| Crystal | Symmetry | System | Functional | Result |
|---|---|---|---|---|
| Zn3AsBr2I | Pm | neutral vacancy on the bromine sublattice (3-fold site), 28-atom cell, μi = μi(pure element) | PBEsol | defect formation enthalpy ΔHf 3.72 eV |
| titanium tungsten boride (Ti2WB2) | P4/mbm | (100) surface, 9.0 Å thick film | LDA | near-Fermi-level density of states (DOS, window half-width ≈ 0.2 eV) 0.662 states/eV per atom |
| TaSi2C3 | P3m1 | (11-20) surface, 8.5 Å film | r2SCAN | average nearest-neighbour interatomic distance 1.798 angstrom; height difference between the highest and lowest nuclei in the film 7.358 angstrom; minimum nearest-neighbour distance 1.391 angstrom |
| SnGe2Si13 | Cm | neutral vacancy on the germanium sublattice (next to 1 Ge, 2 Si and 1 Sn), 32 atoms/cell | r2SCAN | calculated energy gap between occupied and unoccupied states 0.000 eV |